When FeSnAl intermetallic (I4mm) is calculated with DFT-r2SCAN, the V/N is 16 A^3/atom.